Calculated properties

We ran MEAM (force field) on orthorhombic Fe$_{5}$Al$_{3}$ in Cmmm, no. 65 and found that its Voigt–Reuss–Hill shear modulus is 39.28 GPa, its E$_{VRH}$ is 107.3 GPa, its ν$_{H}$ is 0.365, its v$_{L}$ (polycrystal) is 5.506 km s⁻¹, its polycrystalline transverse sound velocity is 2.536 km s⁻¹ and its Debye temperature Θ$_{D}$ from the average sound velocity is 369.1 K. When tetragonal Co$_{3}$Mn$_{2}$Pd$_{2}$Ni in P$\bar{4}$m2, no. 115 is calculated with r²SCAN, the DOS within ~0.2 eV of E$_{F}$ is 0.604 states/eV per atom, the spin polarization ratio near the Fermi energy is -52.97 % and the highest spin magnetic moment among all atomic sites is 3.860 μ_B. We ran revM06 on rhombohedral Zn$_{2}$STe in R3m, no. 160 and found that its calculated minimum direct band gap is 2.714 eV. We ran HSE on BaMg2 in C2/c (remark: doubtful: it includes the strain energy of another functional's geometry) and found that its formation energy per atom is -0.05 eV atom⁻¹. As measured, BaMg2 (MgZn2 type (C14), P63/mmc) has a formation enthalpy of -6.4 kJ/mol (298 K). When monoclinic Ba$_{2}$BiTaO$_{6}$ (+1% uniaxial strain along [100]) is calculated with GGA-PBEsol, the atomic volume is 15.6 Å³/atom. When cubic CaY$_{2}$O$_{4}$ in Fd$\bar{3}$m, no. 227 is calculated with CAM-B3LYP, the ν$_{H}$ is 0.307, the v$_{L}$ (polycrystal) is 6.770 km s⁻¹, the polycrystalline transverse sound velocity is 3.573 km s⁻¹ and the Debye temperature Θ$_{D}$ from the average sound velocity is 473.3 K. When trigonal diphosphorus triselenide (P$_{2}$Se$_{3}$) in P$\bar{3}$m1, no. 164 is calculated with r²SCAN (remark: doubtful: the gap is so narrow that the bands may be inverted), the conduction-band effective mass is 0.10 mₑ. We ran HSE on monoclinic CoNiCu$_{5}$ in Cm, no. 8 and found that its calculated band gap is 0.00 eV. We ran PET-OMat-S (machine-learned potential) on IrIn4 in Im-3m and found that its atomic volume is 25.1 Å³/atom. We ran GGA-PBEsol on tetragonal CsLiZnS$_{2}$ in I$\bar{4}$m2, no. 119 and found that its ρ is 4.020 g/cm3, its nearest-neighbor distance averaged over all atoms is 2.624 Å, its unit cell dimension a is 4.002 Å, its c-axis lattice parameter is 13.90 Å and its mean bond length between the Cs site and its 20 nearest neighbours is 3.830 Å. We ran r²SCAN on a two-dimensional structure of aluminium monoselenide (AlSe) (+2% biaxial strain in its plane) and found that its calculated band gap is 2.16 eV. We ran GGA-PBEsol on cubic Laves phase ScNi$_{2}$ (at 10 GPa) and found that its DOS within ~0.2 eV of E$_{F}$ is 0.652 states/eV per atom. When cubic Ir$_{7}$Al in Fm$\bar{3}$m, no. 225 is calculated with r²SCAN, the atomic volume is 14.2 Å³/atom. When ZrTiPt2Pd4 in P4/mmm is calculated with SevenNet-0 (machine-learned potential), the atomic volume is 16.0 Å³/atom. We ran RPA@r²SCAN on ScRu2As2 in I4/mmm and found that its formation energy per atom is -0.57 eV atom⁻¹. We ran GGA-PBEsol on tetragonal CdNbPt$_{2}$ in P4/mmm, no. 123 and found that its DOS within ~0.2 eV of E$_{F}$ is 0.408 states/eV per atom and its average Fermi velocity is 6.261 10⁵ m/s.